DFT results

We ran r2SCAN+rVV10 on the reaction Hf-N + HCl → Hf-Cl + H-N of one molecule with one Hf-N bond in Hf$_2$Si$_2$O$_5$N$_2$ in non-crystalline form (at one 2.17 Å bond picked as typical, with the attacked Hf bonded to 3 N and 5 O, and the leaving N to 1 Si and 3 Hf at angles of 90°, 109° and 125° to the bond, in the product) (remark: a learned potential made the glass; other bonds change too; the molecule falls apart with no barrier; the attacked bond doesn't fully break) and found that its Bader charge of the attacked Hf is 2.50 e, its Bader charge of the leaving N is -1.82 e, its Bader charge of the molecule's Cl is -0.64 e and its Bader charge of the transferred H is 0.39 e. When the reaction Hf-O + H2S → Hf-SH + H-O of one molecule with one Hf-O bond in HfSiO$_4$ in non-crystalline form (initial state with the molecule next to one typical site: 2.02 Å bond, target Hf with 6 O neighbors, leaving O with 3 Hf neighbors, angles to the bond 113° and 147°) is calculated with r2SCAN+rVV10 (remark: a learned potential made the glass; other bonds change too), the Bader charge of the attacked Hf is 2.64 e, the Bader charge of the leaving O is -1.32 e, the Bader charge of the molecule's S is 0.06 e and the Bader charge of the transferred H is 0.02 e. We ran r2SCAN+rVV10 on the reaction Hf-O + H2 → Hf-H + H-O of one molecule with one Hf-O bond in amorphous La2Hf2O7 (at one 2.15 Å bond picked for a low transition state and for a low product, with the attacked Hf bonded to 6 O, and the leaving O to 2 Hf and 2 La at angles of 90°, 123° and 126° to the bond, before the molecule comes) (remark: a learned potential made the glass) and found that its Bader charge of the attacked Hf is 2.58 e and its Bader charge of the leaving O is -1.37 e.